Computed values

- splitting of surface-bound SiHF₃ into surface-bound SiHF₂ and one fluorine adatom on the molybdenum/silicon-terminated (110) face of tetragonal MoSi₂: rev-vdW-DF2 (remark: it probably has a faster way to split) F-Si bond length in the transition state (breaking bond) 2.98 Å, ν_imag of the transition state (magnitude, slab frozen) 14 cm-1, net Bader charge of the adsorbate at the transition state -1.00 e, zero-point energy contribution to the forward activation barrier -0.04 eV
- reaction SiF* → F* + Si* on Si-terminated tetragonal WSi2(112) precovered with 16.9 Si per nm², slab area 1.24 × 10⁻¹⁴ cm² per cell: rev-vdW-DF2 (remark: the layer has a lower arrangement that the search missed; the surface itself rearranges; counts from the reactant's rearranged layer) F-Si bond length in the transition state (breaking bond) 2.31 Å, ν_imag of the transition state (magnitude, slab frozen) 171 cm-1, net Bader charge of the adsorbate at the transition state -0.78 e, zero-point energy contribution to the forward activation barrier -0.03 eV